{"compound": "CH₂CCHCCH on the mixed aluminum/cobalt-terminated CoAl (110) surface", "method": "RPBE//rev-vdW-DF2", "remark": "the same calculation in rev-vdW-DF2 missed its lab check on binding energies", "harmonic free energy of adsorption at 10 Pa (200 °C) [eV]": -1.48, "harmonic free energy of adsorption at 10 Pa (300 °C) [eV]": -1.16, "harmonic free energy of adsorption at 10 Pa (400 °C) [eV]": -0.85}
{"compound": "Al(CH3)F2 adsorbed on Mo(111)", "method": "r2SCAN+rVV10//rev-vdW-DF2", "remark": "the same calculation in rev-vdW-DF2 missed its lab check on binding energies", "harmonic free energy of adsorption at 10 Pa (200 °C) [eV]": -2.22, "harmonic free energy of adsorption at 10 Pa (300 °C) [eV]": -1.94, "harmonic free energy of adsorption at 10 Pa (400 °C) [eV]": -1.66}